{"compound": "tetragonal NaAgIn2S4", "space_group": "I-4", "method": "r²SCAN", "remark": "without LO-TO splitting", "top zone-centre optical mode [1/cm]": 329}
{"compound": "ScZr3N4", "space_group": "Cmmm", "method": "PET-OMat-S (machine-learned potential)", "remark": "without LO-TO splitting", "top zone-centre optical mode [1/cm]": 517}
{"compound": "inverse Heusler Fe2CoSi", "space_group": "F-43m", "system": "+1.5% biaxial strain in the (001) plane", "method": "HSE06", "remark": "doubtful: the run may have ended in a false, metastable or unconverged electronic or spin state; without LO-TO splitting", "top zone-centre optical mode [1/cm]": 338}
{"compound": "tetragonal GdSc4", "space_group": "I4/mmm", "method": "PBEsol", "remark": "not the ground state; without LO-TO splitting", "top zone-centre optical mode [1/cm]": 199}
{"compound": "rhombohedral CsRb2BiF6", "space_group": "R3", "system": "-1% isotropic strain within the (0001) plane", "method": "PBEsol", "remark": "without LO-TO splitting", "top zone-centre optical mode [1/cm]": 418}
{"compound": "rhombohedral Ag4CaBi2", "space_group": "R-3m", "method": "PBEsol", "remark": "without LO-TO splitting", "top zone-centre optical mode [1/cm]": 160}
{"compound": "cubic MgHfPtZn", "space_group": "F-43m", "system": "-0.75% isotropic strain within the (001) plane", "method": "HSE06", "remark": "without LO-TO splitting", "top zone-centre optical mode [1/cm]": 274}
{"compound": "monoclinic Rb2H2SSe", "space_group": "Pm", "method": "r²SCAN", "remark": "without LO-TO splitting", "top zone-centre optical mode [1/cm]": 2652}